At the LAK + Landauer transport level, Ru at the Σ = 9 (221)[1-10] symmetric tilt grain boundary in fcc Rh (occupying Rh lattice sites, 4.62 solutes per nm²) (remark: the same calculation in r2SCAN missed its lab check on pure metals' clean boundaries; may not be converged) shows a specific resistance added to the clean boundary's of 0.076 fΩ m², a specific resistance of 0.472 fΩ m², a mean electron reflection probability of 51.8 % and a Landauer conductance per area of 1.098 ×10¹⁵ S/m².

At the PBEsol + Landauer transport level, Si_Al at the Σ5(210)[001] STGB in NiAl (CsCl structure) (solute coverage 1.36 atoms/nm²) (remark: the same calculation in r2SCAN missed its lab check on pure metals' clean boundaries; may not be converged) shows a specific resistance added to the clean boundary's of 0.030 fΩ m², a specific resistance of 0.813 fΩ m², a mean electron reflection probability of 45.4 % and a Landauer conductance per area of 0.5584 ×10¹⁵ S/m².

According to PBEsol + Landauer transport, Mo at the Σ = 9 (114)[1-10] symmetric tilt grain boundary in fcc Ir (occupying Ir lattice sites, 3.19 solutes per nm²) (remark: the same calculation in r2SCAN missed its lab check on pure metals' clean boundaries; a lower structure may exist; may not be converged) has a specific resistance added to the clean boundary's of 0.148 fΩ m², a specific resistance of 0.691 fΩ m², a mean electron reflection probability of 58.8 % and a Landauer conductance per area of 0.8508 ×10¹⁵ S/m².

According to LAK + Landauer transport, S at the Σ3 (112)[1-10] coherent twin boundary in bcc W (occupying W lattice sites, 8.13 solutes per nm²) (remark: the same calculation in r2SCAN missed its lab check on pure metals' clean boundaries; the solute changed the boundary's structure; may not be converged) has a specific resistance added to the clean boundary's of 1.58 fΩ m², a specific resistance of 2.68 fΩ m², a mean electron reflection probability of 66.3 % and a Landauer conductance per area of 0.2469 ×10¹⁵ S/m².

At the PBEsol + Landauer transport level, a Σ19 (116)[1-10] symmetric tilt bicrystal of bcc Mo with Mg at the grain boundary (occupying Mo lattice sites, 3.27 solutes per nm²) (remark: the same calculation in r2SCAN missed its lab check on pure metals' clean boundaries; may not be converged) shows a specific resistance added to the clean boundary's of 0.039 fΩ m², a specific resistance of 0.859 fΩ m², a mean electron reflection probability of 52.2 % and a Landauer conductance per area of 0.6082 ×10¹⁵ S/m².

According to LDA + Landauer transport, the Mn-decorated (20-21)[1-210] symmetric tilt grain boundary in hcp Ru (occupying Ru lattice sites, 4.18 solutes per nm²) (remark: the same calculation in r2SCAN missed its lab check on pure metals' clean boundaries; what a magnetic solute adds depends strongly on the functional; may not be converged) has a specific resistance added to the clean boundary's of 0.114 fΩ m², a specific resistance of 0.581 fΩ m², a mean electron reflection probability of 46.6 % and a Landauer conductance per area of 0.8017 ×10¹⁵ S/m².

At the PBEsol + Landauer transport level, B in the Cu (fcc) Σ7 (111) twist grain boundary (interstitially segregated, 2.58 solute atoms per square nanometre) (remark: the same calculation in r2SCAN missed its lab check on pure metals' clean boundaries; the solute changed the boundary's structure; may not be converged) shows a specific resistance added to the clean boundary's of 0.131 fΩ m², a specific resistance of 0.237 fΩ m², a mean electron reflection probability of 20.9 % and a Landauer conductance per area of 0.8819 ×10¹⁵ S/m².

At the r2SCAN + Landauer transport level, Co substituting for Ni at the (101) twin boundary in MnP-type NiSi (1.98 solute atoms per nm²) (remark: this method missed its lab check on pure metals' clean boundaries; a lower structure may exist; the solute hardly binds there; the solute's site lies off the boundary plane; may not be converged) shows a specific resistance added to the clean boundary's of 0.34 fΩ m², a specific resistance of 2.01 fΩ m², a mean electron reflection probability of 55.7 % and a Landauer conductance per area of 0.2767 ×10¹⁵ S/m².